amorphous Al2O3 layer deposited on amorphous InGa3Zn2O8, interface index 1 | TASK (remark: one small model of the interface; the same calculation in HSE06 missed its lab check) | valence-band-edge difference, amorphous InGa3Zn2O8 minus amorphous Al2O3: -0.15 eV | CBO, CBM of a-Al2O3 minus CBM of a-InGa3Zn2O8: 3.56 eV